{"formula": "ZnAlAsSe", "sg": "R3m", "case": "(112̄0) face, 6.0 Å film", "xc": "DFT-HSE06", "specific surface energy [J m⁻²]": 0.6}
{"formula": "TlCr5S8", "sg": "C2/m", "case": "neutral Cr vacancy (site 1 of 3), 28-atom cell, from the pure elements", "xc": "PET-OMat-S (machine-learned potential)", "remark": "not the ground state", "E_f [eV]": 2.9}
{"formula": "gamma-Ba₄Ta₂O₉", "sg": "P6₃/m", "xc": "M06-HF", "calculated largest gap near EF [eV]": 11.48, "calculated highest occupied to lowest unoccupied eigenvalue gap [eV]": 11.48}
{"formula": "WMoGeSi3", "sg": "P4mm", "case": "In substituting for Si (next to 1 Ge, 4 Mo, 4 Si and 1 W), under +0.75% of biaxial strain in the (001) plane, 16.7% In", "xc": "WC", "density of states within about 0.4 eV of the Fermi energy [states/eV per atom]": 0.274}
{"formula": "Sc₂ZrCoCu₂Al₃", "sg": "Amm2", "case": "(010) face, 11.3 Å film", "xc": "DFT-r2SCAN", "average distance from each atom to its closest neighbor [angstrom]": 2.509, "z_max − z_min of the slab's atomic positions [angstrom]": 9.944, "separation of the closest pair of atoms [angstrom]": 2.381}
{"formula": "Rh₇Ni", "sg": "Immm", "xc": "DFT-PBEsol", "calculated band gap [eV]": 0.0}
{"formula": "Zr₂GaN", "sg": "R3m", "case": "neutral N vacancy defect, 28-atom cell", "xc": "DFT-PBEsol", "density of states within about 0.4 eV of the Fermi energy [states/eV per atom]": 0.545}
{"formula": "Y3RhGa3Sn2", "case": "(10-10) film, about 12 Å thick (on the ordered crystal's own axes), with Pb for the outermost Sn", "xc": "optB86b-vdW", "vacuum work function [eV]": 3.6}
{"formula": "La₂Cu₂O₅", "sg": "Pbam", "case": "B-on-Cu substitution, 1 in 8", "xc": "optB88-vdW", "remark": "doubtful: it includes the strain energy of another functional's geometry", "substitution energy E_sub [eV]": -3.3}
{"formula": "InBr₃", "sg": "C2/m", "case": "isolated sheet, 3 layers", "xc": "HSE06+D3", "calculated Eg (direct) [eV]": 4.043}
{"formula": "Zr₃PdZn₂", "sg": "P4/mmm", "case": "neutral Pd vacancy defect, 24-atom cell, from the pure elements", "xc": "r2SCAN+rVV10", "E_f [eV]": 2.3}
{"formula": "Ge₃Te₄", "case": "film with its surfaces parallel to the (001) planes, about 12 Å thick, with Se for the outermost Te", "xc": "DFT-PBEsol", "vacuum work function [eV]": 5.1}
{"formula": "TaNbWCo9", "sg": "Amm2", "case": "neutral W-on-Co antisite (next to 8 Co, 2 Nb, 1 Ta and 1 W), 24-atom cell, from the pure elements", "xc": "DFT-HSE06", "remark": "doubtful: it includes the strain energy of another functional's geometry", "E_f [eV]": 1.0}
{"formula": "ordered Hf₀.₇₅Ti₀.₂₅SSe", "sg": "Cm", "case": "isolated sheet, 2 layers", "xc": "DFT (LDA)", "ionization energy [eV]": 5.8}
{"formula": "TlCu3Se2", "sg": "C2/m", "case": "(100) surface, 13.8 Å film", "xc": "DFT-PBEsol", "ionization energy [eV]": 3.9}
{"formula": "GaAl4As4Sb", "sg": "I-4m2", "xc": "DFT-r2SCAN", "average electron effective mass [mₑ]": 0.16}